| crystal | space group | system | functional | remark | result |
|---|---|---|---|---|---|
| full-Heusler Co₂FeAl(110) surface | - | 6.0 Å thin film | EAM (force field) | - | γ_surf 1.68 J/m2 |
| Fe1 Ni3 S4 | - | ultrathin sheet | r²SCAN | doubtful | calculated E_gap 0.00 eV |
| Ag2In5 | C2/m | (100) surface, 5.0 Å film | GGA-PBEsol | doubtful | average DOS within approximately ±0.2 eV of the Fermi level 0.548 states/eV per atom |
| Janus SnSSe | P3m1 | sheet, 1 layer | r2SCAN+D3(BJ) | doubtful | valence band maximum below the vacuum level 6.65 eV |